Relaxed structures from a DFT study of CH3CH2O adsorbed on Mo(110) precovered with 10.7 O per nm²

They can include metastable forms and reference structures, such as a clean host or a free molecule. Learned potentials proposed many of the starting structures, and made any amorphous part.

A slab (C2H5Mo64O13), relaxed in rev-vdW-DF2 with the first 32 atoms held:
84
Lattice="10.9074 0 0 -3.6358 10.2836 0 0 0 25" pbc="T T F"
Mo 0 0 6
Mo 2.727 0 6
Mo 5.454 0 6
Mo 8.181 0 6
Mo -0.909 2.571 6
Mo 1.818 2.571 6
Mo 4.545 2.571 6
Mo 7.272 2.571 6
Mo -1.818 5.142 6
Mo 0.909 5.142 6
Mo 3.636 5.142 6
Mo 6.363 5.142 6
Mo -2.727 7.713 6
Mo 0 7.713 6
Mo 2.727 7.713 6
Mo 5.454 7.713 6
Mo 0.909 1.285 8.226
Mo 3.636 1.285 8.226
Mo 6.363 1.285 8.226
Mo 9.089 1.285 8.226
Mo 0 3.856 8.226
Mo 2.727 3.856 8.226
Mo 5.454 3.856 8.226
Mo 8.181 3.856 8.226
Mo -0.909 6.427 8.226
Mo 1.818 6.427 8.226
Mo 4.545 6.427 8.226
Mo 7.272 6.427 8.226
Mo -1.818 8.998 8.226
Mo 0.909 8.998 8.226
Mo 3.636 8.998 8.226
Mo 6.363 8.998 8.226
Mo 6.367 5.134 10.443
Mo -0.052 7.708 10.443
Mo 2.694 7.705 10.436
Mo -0.858 10.266 10.44
Mo -0.827 2.576 10.464
Mo 1.903 2.574 10.46
Mo 4.615 2.563 10.461
Mo 7.346 2.564 10.468
Mo -1.807 5.136 10.476
Mo 0.927 5.153 10.487
Mo 3.659 5.155 10.491
Mo 5.43 7.711 10.491
Mo 8.138 7.718 10.476
Mo -3.582 10.25 10.499
Mo 1.854 10.258 10.456
Mo 4.587 10.259 10.475
Mo 1.354 1.274 12.673
Mo 4.061 1.289 12.682
Mo 6.789 1.279 12.692
Mo 9.501 1.309 12.662
Mo 0.151 3.771 12.73
Mo 2.882 3.772 12.726
Mo 5.616 3.768 12.715
Mo 8.325 3.794 12.733
Mo -0.994 6.342 12.671
Mo 7.176 6.288 12.675
Mo 1.709 6.361 12.679
Mo 4.404 6.365 12.695
Mo 0.577 8.901 12.671
Mo 3.326 8.892 12.678
Mo -2.142 8.873 12.802
Mo 5.986 8.957 12.846
O -0.028 0.168 13.724
O -0.853 10.191 13.661
O 1.876 10.179 13.652
O 4.577 10.2 13.695
O 1.492 2.854 13.928
O 4.226 2.855 13.941
O 6.946 2.853 13.939
O 9.671 2.874 13.939
O 0.344 5.466 13.881
O 3.044 5.465 13.898
O 8.553 5.478 13.903
O 7.368 7.92 13.867
O 5.731 5.448 14.063
C 5.72 5.303 15.527
H 4.943 4.555 15.742
H 6.706 4.893 15.788
H 4.47 7.032 15.89
H 6.232 7.36 15.994
C 5.444 6.625 16.202
H 5.404 6.461 17.289

A slab (C2H5Mo64O13), relaxed in rev-vdW-DF2 with the first 32 atoms held:
84
Lattice="10.9074 0 0 -3.6358 10.2836 0 0 0 25" pbc="T T F"
Mo 0 0 6
Mo 2.727 0 6
Mo 5.454 0 6
Mo 8.181 0 6
Mo -0.909 2.571 6
Mo 1.818 2.571 6
Mo 4.545 2.571 6
Mo 7.272 2.571 6
Mo -1.818 5.142 6
Mo 0.909 5.142 6
Mo 3.636 5.142 6
Mo 6.363 5.142 6
Mo -2.727 7.713 6
Mo 0 7.713 6
Mo 2.727 7.713 6
Mo 5.454 7.713 6
Mo 0.909 1.285 8.226
Mo 3.636 1.285 8.226
Mo 6.363 1.285 8.226
Mo 9.089 1.285 8.226
Mo 0 3.856 8.226
Mo 2.727 3.856 8.226
Mo 5.454 3.856 8.226
Mo 8.181 3.856 8.226
Mo -0.909 6.427 8.226
Mo 1.818 6.427 8.226
Mo 4.545 6.427 8.226
Mo 7.272 6.427 8.226
Mo -1.818 8.998 8.226
Mo 0.909 8.998 8.226
Mo 3.636 8.998 8.226
Mo 6.363 8.998 8.226
Mo 0 7.703 10.43
Mo -0.879 10.241 10.447
Mo 1.811 10.28 10.449
Mo -0.854 2.547 10.49
Mo 1.877 2.534 10.5
Mo 4.576 2.563 10.467
Mo 7.301 2.573 10.457
Mo -1.801 5.13 10.471
Mo 0.941 5.136 10.492
Mo 3.661 5.136 10.485
Mo 6.361 5.148 10.47
Mo 2.739 7.713 10.464
Mo 5.466 7.693 10.461
Mo 8.164 7.699 10.45
Mo -3.592 10.248 10.48
Mo 4.548 10.269 10.478
Mo 9.26 1.295 12.64
Mo 3.608 8.985 12.59
Mo 1.172 1.175 12.737
Mo 3.892 1.367 12.695
Mo 0.123 3.735 12.733
Mo 2.839 3.79 12.745
Mo 5.593 3.843 12.714
Mo 8.288 3.834 12.726
Mo -0.918 6.316 12.651
Mo 1.768 6.378 12.667
Mo 7.289 6.351 12.721
Mo -1.831 8.758 12.684
Mo 0.836 8.939 12.659
Mo 6.343 8.982 12.728
Mo 6.626 1.342 12.75
Mo 4.497 6.423 12.775
O 2.216 10.023 13.742
O -0.737 10.166 13.693
O 10.538 0.342 13.846
O 1.448 2.813 13.926
O 4.196 2.892 13.945
O 9.589 2.862 13.904
O 0.404 5.453 13.865
O 3.082 5.491 13.905
O 8.636 5.475 13.923
O 7.687 8.012 13.913
O 4.849 8.133 13.888
O 6.9 2.895 13.95
O 5.831 5.479 14.104
C 5.86 5.262 15.565
H 6.775 4.68 15.745
H 4.982 4.635 15.779
H 6.702 7.194 16.061
H 4.92 7.121 16.174
C 5.849 6.559 16.333
H 5.927 6.314 17.403

A slab (C2H5Mo64O13), relaxed in rev-vdW-DF2 with the first 32 atoms held:
84
Lattice="10.9074 0 0 -3.6358 10.2836 0 0 0 25" pbc="T T F"
Mo 0 0 6
Mo 2.727 0 6
Mo 5.454 0 6
Mo 8.181 0 6
Mo -0.909 2.571 6
Mo 1.818 2.571 6
Mo 4.545 2.571 6
Mo 7.272 2.571 6
Mo -1.818 5.142 6
Mo 0.909 5.142 6
Mo 3.636 5.142 6
Mo 6.363 5.142 6
Mo -2.727 7.713 6
Mo 0 7.713 6
Mo 2.727 7.713 6
Mo 5.454 7.713 6
Mo 0.909 1.285 8.226
Mo 3.636 1.285 8.226
Mo 6.363 1.285 8.226
Mo 9.089 1.285 8.226
Mo 0 3.856 8.226
Mo 2.727 3.856 8.226
Mo 5.454 3.856 8.226
Mo 8.181 3.856 8.226
Mo -0.909 6.427 8.226
Mo 1.818 6.427 8.226
Mo 4.545 6.427 8.226
Mo 7.272 6.427 8.226
Mo -1.818 8.998 8.226
Mo 0.909 8.998 8.226
Mo 3.636 8.998 8.226
Mo 6.363 8.998 8.226
Mo 6.366 5.138 10.449
Mo -0.865 10.279 10.448
Mo -0.836 2.581 10.459
Mo 1.905 2.573 10.455
Mo 4.615 2.57 10.465
Mo 7.335 2.564 10.459
Mo -1.818 5.14 10.452
Mo 3.675 5.149 10.477
Mo 0.919 5.154 10.468
Mo -0.066 7.708 10.457
Mo 2.674 7.701 10.456
Mo 5.43 7.711 10.494
Mo 8.151 7.706 10.494
Mo -3.59 10.253 10.513
Mo 1.827 10.272 10.451
Mo 4.568 10.256 10.478
Mo 1.762 6.4 12.601
Mo 1.345 1.292 12.688
Mo 4.011 1.284 12.671
Mo 6.759 1.312 12.686
Mo 9.486 1.309 12.663
Mo 0.111 3.78 12.652
Mo 2.837 3.824 12.723
Mo 5.586 3.777 12.716
Mo 8.3 3.811 12.718
Mo 7.211 6.297 12.673
Mo 4.422 6.387 12.689
Mo 0.59 8.9 12.679
Mo 3.307 8.954 12.675
Mo -0.946 6.314 12.77
Mo -2.232 8.946 12.795
Mo 5.939 8.967 12.86
O -0.033 0.157 13.734
O -0.917 10.217 13.688
O 1.868 10.219 13.669
O 4.566 10.234 13.71
O 1.432 2.922 13.903
O 4.191 2.891 13.935
O 6.93 2.873 13.942
O 9.671 2.917 13.905
O 3.023 5.516 13.899
O 8.586 5.469 13.932
O 0.395 7.262 13.9
O 7.327 7.929 13.864
O 5.739 5.472 14.055
C 5.721 5.327 15.521
H 4.98 4.542 15.729
H 6.724 4.964 15.79
H 4.38 6.987 15.883
H 6.123 7.409 15.988
C 5.374 6.633 16.195
H 5.344 6.467 17.282

A slab (C2H5Mo64O13), relaxed in rev-vdW-DF2 with the first 32 atoms held:
84
Lattice="10.9074 0 0 -3.6358 10.2836 0 0 0 25" pbc="T T F"
Mo 0 0 6
Mo 2.727 0 6
Mo 5.454 0 6
Mo 8.181 0 6
Mo -0.909 2.571 6
Mo 1.818 2.571 6
Mo 4.545 2.571 6
Mo 7.272 2.571 6
Mo -1.818 5.142 6
Mo 0.909 5.142 6
Mo 3.636 5.142 6
Mo 6.363 5.142 6
Mo -2.727 7.713 6
Mo 0 7.713 6
Mo 2.727 7.713 6
Mo 5.454 7.713 6
Mo 0.909 1.285 8.226
Mo 3.636 1.285 8.226
Mo 6.363 1.285 8.226
Mo 9.089 1.285 8.226
Mo 0 3.856 8.226
Mo 2.727 3.856 8.226
Mo 5.454 3.856 8.226
Mo 8.181 3.856 8.226
Mo -0.909 6.427 8.226
Mo 1.818 6.427 8.226
Mo 4.545 6.427 8.226
Mo 7.272 6.427 8.226
Mo -1.818 8.998 8.226
Mo 0.909 8.998 8.226
Mo 3.636 8.998 8.226
Mo 6.363 8.998 8.226
Mo 5.446 0.012 10.443
Mo 7.286 2.575 10.45
Mo -0.015 7.714 10.445
Mo -0.874 10.259 10.447
Mo -0.866 2.541 10.492
Mo 1.87 2.536 10.493
Mo 4.569 2.577 10.463
Mo 0.925 5.143 10.475
Mo 3.668 5.132 10.468
Mo 6.356 5.149 10.477
Mo 9.09 5.128 10.454
Mo 2.719 7.717 10.485
Mo 5.474 7.686 10.467
Mo 8.183 7.686 10.467
Mo -3.584 10.246 10.492
Mo 4.549 10.269 10.473
Mo 1.812 6.424 12.586
Mo 3.635 9.005 12.58
Mo 1.141 1.121 12.747
Mo 6.549 1.308 12.74
Mo 9.22 1.27 12.651
Mo 3.826 1.392 12.669
Mo 0.058 3.74 12.653
Mo 5.549 3.838 12.715
Mo 8.24 3.816 12.714
Mo 2.753 3.869 12.749
Mo -0.869 6.239 12.746
Mo 7.318 6.341 12.736
Mo -1.853 8.787 12.667
Mo 0.872 9.024 12.708
Mo 6.36 8.969 12.746
Mo 4.519 6.441 12.774
O -0.861 10.252 13.721
O 0.433 7.356 13.832
O 2.298 9.994 13.829
O 10.484 0.334 13.873
O 1.362 2.858 13.875
O 4.119 2.921 13.925
O 6.859 2.87 13.94
O 9.579 2.866 13.869
O 3.046 5.547 13.91
O 7.717 8.008 13.923
O 4.87 8.143 13.899
O 8.668 5.428 13.954
O 5.833 5.487 14.107
C 5.802 5.273 15.57
H 6.549 4.488 15.757
H 4.798 4.875 15.779
H 7.096 6.929 16.092
H 5.352 7.316 16.146
C 6.1 6.537 16.337
H 6.081 6.29 17.409

A slab (Mo64O12), relaxed in rev-vdW-DF2 with the first 32 atoms held:
76
Lattice="10.9074 0 0 -3.6358 10.2836 0 0 0 25" pbc="T T F"
Mo 0 0 6
Mo 2.727 0 6
Mo 5.454 0 6
Mo 8.181 0 6
Mo -0.909 2.571 6
Mo 1.818 2.571 6
Mo 4.545 2.571 6
Mo 7.272 2.571 6
Mo -1.818 5.142 6
Mo 0.909 5.142 6
Mo 3.636 5.142 6
Mo 6.363 5.142 6
Mo -2.727 7.713 6
Mo 0 7.713 6
Mo 2.727 7.713 6
Mo 5.454 7.713 6
Mo 0.909 1.285 8.226
Mo 3.636 1.285 8.226
Mo 6.363 1.285 8.226
Mo 9.089 1.285 8.226
Mo 0 3.856 8.226
Mo 2.727 3.856 8.226
Mo 5.454 3.856 8.226
Mo 8.181 3.856 8.226
Mo -0.909 6.427 8.226
Mo 1.818 6.427 8.226
Mo 4.545 6.427 8.226
Mo 7.272 6.427 8.226
Mo -1.818 8.998 8.226
Mo 0.909 8.998 8.226
Mo 3.636 8.998 8.226
Mo 6.363 8.998 8.226
Mo 0.003 7.713 10.443
Mo 2.767 7.693 10.446
Mo 5.476 7.686 10.428
Mo 5.451 0.002 10.497
Mo -0.881 2.554 10.495
Mo 1.85 2.551 10.477
Mo 4.559 2.561 10.489
Mo 7.28 2.567 10.47
Mo -1.799 5.132 10.476
Mo 0.936 5.14 10.488
Mo 3.658 5.127 10.456
Mo 6.371 5.137 10.452
Mo 8.168 7.709 10.471
Mo -0.895 10.247 10.472
Mo -3.612 10.257 10.473
Mo 4.539 10.273 10.472
Mo 5.522 3.809 12.648
Mo -0.87 6.392 12.635
Mo 7.293 6.416 12.65
Mo 3.681 8.904 12.569
Mo 1.045 1.244 12.718
Mo 3.683 1.264 12.721
Mo 9.148 1.308 12.656
Mo 0.066 3.777 12.731
Mo 2.79 3.784 12.718
Mo 8.206 3.901 12.745
Mo 1.798 6.375 12.661
Mo 4.566 6.375 12.732
Mo 1.013 8.926 12.663
Mo 6.389 9.013 12.705
Mo -1.722 8.894 12.79
Mo 6.601 1.266 12.851
O 10.5 0.381 13.847
O 2.424 9.903 13.826
O 1.39 2.848 13.919
O 4.171 2.826 13.862
O 6.82 2.912 13.918
O 9.514 2.898 13.892
O 0.403 5.486 13.858
O 3.156 5.467 13.864
O 8.607 5.548 13.871
O 4.95 8.043 13.859
O 7.747 8.041 13.859
O -0.353 9.904 13.856
